Simulation summary

Crystal & Space group & Case & Method & Remark & Result & lab value \\
\hline
MoSSe & R3m & ultrathin sheet, 2-layer-thick film & r2SCAN+D3(BJ) & - & mean electron effective mass 0.48 electron masses & - \\
CdCu₂SiS₄ & I-42m & - & WC & - & mean electron effective mass 0.17 electron masses & - \\
Mo₃Ti₂ & R-3m & (11-20) facet, 6.6 Å thick film & HSE & - & calculated band gap 0.0 eV & - \\
Ta2NbP3 & R32 & (10-10) surface, 8.2 Å film & HSE & doubtful: the average over energy may be far from the value at the Fermi level itself, and can even change the other way & density of states within about 0.2 eV of the Fermi level 0.204 states/eV per atom & - \\
PbS & P6₃/mmc & (11-20) facet, 4.1 Å thick film & r²SCAN & - & electron affinity 3.2 eV & PbS (Fm-3m): electron affinity 4.6 eV (300 K) \\
PtLaBN & P4/nmm & (100) facet, 9.5 Å thick film & r2SCAN+SOC & doubtful & density of states within about 0.2 eV of the Fermi level 0.392 states/eV per atom & - \\
AlCrIn₂O₆ & R3 & Hg atom occupying an Al lattice site, substitution level 1/4 & GGA-PBEsol & - & net spin moment of the cell 11 μB; largest spin moment on one atom 2.513 μB & - \\
La8As3PSe4 & C2 & - & PET-OMAD-S (machine-learned potential) & - & bulk modulus 72 GPa & - \\